Simulation summary

When ReZrS4 (Cm) is calculated with r2SCAN meta-GGA (remark: doubtful: it includes the strain energy of another functional's geometry), the formation energy is -1.1 eV/atom. When Pt6TiMg (P4/mmm) is calculated with r2SCAN meta-GGA, the formation energy is -0.8 eV/atom.